Q: What does r2SCAN ΔSCF on r2SCAN+rVV10 geometries give for a surface Hf atom (bonded to 6 O, and to F of the adsorbate; 3.0 Å below the adsorbate-free surface's top heavy atom) beside reacted HF (split into F (on Hf) and H (on O)) on amorphous HfO2 bearing 6.7 OH groups per square nanometer (at a coverage of 0.84/nm²) (remark: its lab check passed, but had no case like this; one small patch, and a learned potential made the glass; its calibration, in a metal, may not carry over; other products may be lower; less sure for a transition metal in a compound)?
A: The core-level Hf 4f7/2 binding energy (from the vacuum level of the adsorbate-free surface, calibrated to one measured line) is 21.13 eV.